formula	case	method	¹⁴N principal hyperfine coupling constant (smallest in magnitude) [MHz]	nitrogen-14 hyperfine interaction tensor eigenvalue with the middle absolute value [MHz]	principal ¹⁴N hyperfine coupling constant of largest magnitude [MHz]	core spin-polarisation contribution to the ¹⁴N Fermi contact term [MHz]
AlN (aluminum nitride)	Ge–vacancy defect pair (Ge$_{Al}$–V$_{N}$), charge -3, spin 1/2, about Cs symmetry, nucleus: N with 3 Al at 1.79 to 1.81 Å, 2.72 Å from the atom with the most spin, mean of 2 alike	HSE06 hybrid DFT	18.7	18.8	32.5	-4.29
β-silicon nitride	Al–B defect pair (Al$_{Si}$–B$_{Si}$), charge -1, spin 1/2, about Cs symmetry, nucleus: N with 1 B at 1.63 Å, 1 Si at 1.78 Å and 1 Al at 1.90 Å, with the most spin	HSE06 hybrid DFT	-8.13	-8.31	105	-37.8
hexagonal boron nitride	Al–O defect pair (Al$_{B}$–O$_{N}$), at the measured lattice, charge 0, spin 1/2, about Cs symmetry, nucleus: N with 3 B at 1.44 to 1.47 Å, 1.47 Å from the atom with the most spin, mean of 2 alike	HSE06 hybrid DFT	7.78	8.09	16.2	-2.28
GaN (gallium nitride)	K atom occupying a Ga lattice site (K$_{Ga}$), charge 0, spin 1, about Cs symmetry, nucleus: N with 3 Ga at 1.94 to 1.96 Å and 1 K at 2.35 Å, with the most spin, mean of 2 alike	HSE06 hybrid DFT	-4.10	-4.15	54.9	-20.1